Computed values

1. WSi2 [I4/mmm], free-standing 1.14 nm thick (110) film, 5 atomic layers, with 5.6 O atoms/nm² adsorbed in an ordered layer on the top face: DFT (r2SCAN) adsorption height of O relative to the highest film atom 1.12 Å, minimum distance between adsorbed O and its nearest Si neighbor 1.84 Å, minimum distance between adsorbed O and its nearest W neighbor 2.12 Å